interstitially dissolved oxygen at the asymmetric 22° boundary between (10 -9 -1 7) and (5 -11 6 7) facing planes in hcp ruthenium, site ranked 100 of 136 from the most stable by a learned potential, 0.84 solute atoms per nm² by PBEsol (remark: not checked against measurements) → impurity segregation energy from the most stable site in the ruthenium bulk (negative if the impurity is bound) -0.56 eV